DFT results

Compound & Symmetry & Case & Method & Remark & Surface energy [J/m²] \\
\hline
VRu3 & P63/mmc & (0001) surface, 8.4 Å film & GGA-PBEsol & - & 2.50 \\
Y$_{3}$RhNi & P2$_{1}$/m & (010) surface, film 5.9 angstroms in thickness & HSE06 hybrid DFT & doubtful: it includes the strain energy of another functional's geometry & 1.11 \\
HCoOCl & P6$_{3}$mc & (11$\bar{2}$0) surface, film 6.6 angstroms in thickness & r²SCAN+rVV10 & doubtful: it includes the strain energy of another functional's geometry & 0.50 \\
YHf$_{2}$Zr$_{3}$N$_{6}$ & C2/m & (100) surface, film 13.7 angstroms in thickness & r2SCAN meta-GGA & - & 1.67 \\
Mg$_{4}$Pt$_{2}$Ga$_{3}$ & C2/m & (100) surface, film 13.6 angstroms in thickness & HSE06 hybrid DFT & doubtful: it includes the strain energy of another functional's geometry & 0.96 \\
La4InTe3 & I4/mmm & (100) surface, 6.4 Å film & BLYP & doubtful: it includes the strain energy of another functional's geometry & 0.34 \\
YNiP$_{2}$ & I$\bar{4}$m2 & (100) surface, film 7.5 angstroms in thickness & r2SCAN meta-GGA & - & 1.71 \\
TaPd$_{5}$Zn$_{4}$ & P4/mmm & (110) surface, film 8.0 angstroms in thickness & r2SCAN meta-GGA & - & 1.74 \\
LaZr$_{2}$Ga$_{2}$ & I4/mmm & (100) surface, film 4.3 angstroms in thickness & HSE06 hybrid DFT & doubtful: it includes the strain energy of another functional's geometry & 1.46 \\
HfTi3Pd2 & P4mm & (110) surface, 8.8 Å film & TM & doubtful: it includes the strain energy of another functional's geometry & 2.32 \\
Sr$_{2}$ZnPBi & P2$_{1}$/m & (010) surface, film 8.9 angstroms in thickness & GGA-PBEsol & - & 0.78 \\
Y$_{2}$VAsO$_{8}$ & I$\bar{4}$m2 & (100) surface, film 7.1 angstroms in thickness & SevenNet-0+D3(BJ) (machine-learned potential) & - & 0.74 \\